Zr<sub>2</sub>InC MAX phase, +2% biaxial strain in the (0001) plane, other dimensions held by PET-MAD-S 1.6 (machine-learned potential) => E<sub>strain</sub> 12.87 meV atom⁻¹, average of the two in-plane principal stresses (tension taken as positive) 5.404 GPa
K<sub>4</sub>AgAuSbAs in Cm, +1.5% biaxial strain in the (001) plane, other dimensions held by PET-OMAD-S (machine-learned potential) => E<sub>strain</sub> 1.942 meV atom⁻¹, average of the two in-plane principal stresses (tension taken as positive) 0.650 GPa
ZrTi<sub>3</sub>O<sub>8</sub> in C222, +1.6% biaxial strain in the (010) plane by DFT (PBE) => E<sub>strain</sub> 4.957 meV atom⁻¹, average of the two in-plane principal stresses (tension taken as positive) 4.014 GPa
WMo<sub>2</sub>Al in Ama2, -2.4% uniaxial strain along [001] by MACE-MPA-0 (machine-learned potential) => E<sub>strain</sub> 8.575 meV atom⁻¹, tension-positive uniaxial stress -7.552 GPa
Pt<sub>4</sub>Pd in R-3m, -0.8% biaxial strain in the (0001) plane by EAM (force field) => E<sub>strain</sub> 2.154 meV atom⁻¹, average of the two in-plane principal stresses (tension taken as positive) -2.921 GPa
Mg<sub>2</sub>GaVP<sub>4</sub> in I-4, +2% biaxial strain in the (100) plane by DFT (PBEsol) => E<sub>strain</sub> 3.168 meV atom⁻¹, average of the two in-plane principal stresses (tension taken as positive) 1.201 GPa
ScCu<sub>2</sub>GaO<sub>4</sub> in P-3m1, +1.5% biaxial strain in the (0001) plane by MACE-MPA-0 (machine-learned potential) => E<sub>strain</sub> 3.781 meV atom⁻¹, average of the two in-plane principal stresses (tension taken as positive) 3.236 GPa
Au2BiScO4 in P-3m1, +1.5% biaxial strain in the (0001) plane by DFT (PBEsol) => E<sub>strain</sub> 2.357 meV atom⁻¹, average of the two in-plane principal stresses (tension taken as positive) 1.718 GPa
cubic strontium fluoride, +1% biaxial strain in the (110) plane by DFT (PBEsol) => E<sub>strain</sub> 1.227 meV atom⁻¹, average of the two in-plane principal stresses (tension taken as positive) 1.206 GPa
SnPbSSe, two-dimensional structure, -1.5% biaxial strain in its plane by DFT-LDA => E<sub>strain</sub> 4.432 meV atom⁻¹, mean in-plane 2D stress (positive = tensile) -1.112 N/m
ZrPtS<sub>4</sub>, two-dimensional structure, -0.8% uniaxial strain along a shortest lattice vector by PET-OMat-S+D3(BJ) (machine-learned potential) => E<sub>strain</sub> 0.640 meV atom⁻¹, σ<sub>2D</sub> (uniaxial, tensile positive) -0.722 N/m
SrCaCd<sub>4</sub>Bi<sub>4</sub> in P2/m, -1.5% biaxial strain in the (001) plane by PET-MAD-S 1.6 (machine-learned potential) => E<sub>strain</sub> 3.116 meV atom⁻¹, average of the two in-plane principal stresses (tension taken as positive) -1.054 GPa
CaCl2 in Fm-3m, +3.38% shear strain between [110] and [001] by revPBE => E<sub>strain</sub> 0.457 meV atom⁻¹, shearing stress (τ) 0.127 GPa
Ga<sub>2</sub>SbAs in P-4m2, +3% biaxial strain in the (100) plane by DFT-LDA => E<sub>strain</sub> 17.17 meV atom⁻¹, average of the two in-plane principal stresses (tension taken as positive) 3.676 GPa
indium fluoride in Pm-3m, -3% biaxial strain in the (110) plane by MACE-MPA-0+D3(BJ) (machine-learned potential) => E<sub>strain</sub> 12.76 meV atom⁻¹, average of the two in-plane principal stresses (tension taken as positive) -3.917 GPa
RuPtNi2Ge4 in Pm, +2.4% biaxial strain in the (001) plane by MACE-MPA-0 (machine-learned potential) => E<sub>strain</sub> 9.481 meV atom⁻¹, average of the two in-plane principal stresses (tension taken as positive) 4.121 GPa